| formula | space group | method | remark | m$_e$* [m_e] |
|---|---|---|---|---|
| tetragonal HgZnS$_2$ | I$\bar{4}$2d | GGA-PBEsol | - | 0.07 |
| monoclinic Mg$_3$ZnMo$_4$O$_{16}$ | C2 | GGA-PBEsol | - | 1.61 |
| K5HBr4 | I4/mmm | BEEF-vdW | - | 0.46 |
| orthorhombic AlIn$_2$As$_3$ | Cmc2$_1$ | TASK | - | 0.10 |
| trigonal Mg$_2$PbS$_3$ | P$\bar{3}$m1 | HLE17 | - | 0.53 |
| monoclinic Fr$_5$Cl$_2$I$_3$ | C2/m | SOGGA | - | 0.31 |
| monoclinic BiAs$_3$S$_6$ | P2$_1$/m | HSE12 | - | 0.44 |
| monoclinic In$_3$GaSe$_2$S$_2$ | Cm | rev-vdW-DF2 | doubtful | 0.24 |
| Ag2InGaGeO6 | C2 | WC | - | 0.38 |
| monoclinic CdSbSe$_2$I | C2/m | GGA-PBEsol | - | 0.23 |
| monoclinic Ge$_2$TeS$_3$ | C2 | HSE06 hybrid DFT | - | 0.84 |
| monoclinic MgTaVO$_6$ | Cm | mBEEF | doubtful | 2.43 |
| AlInGa6Te4Se4 | P1, no. 1 | r2SCAN+D3(BJ) | - | 0.14 |
| orthorhombic Ge$_2$N$_2$S | Cmc2$_1$ | r2SCAN meta-GGA | - | 0.34 |
| monoclinic Sr$_2$Ag$_2$ZrSe$_3$S$_2$ | C2/m | r2SCAN meta-GGA | - | 0.51 |
| monoclinic Pt$_2$SSe$_2$Te | P2$_1$ | HSE06 hybrid DFT | - | 0.57 |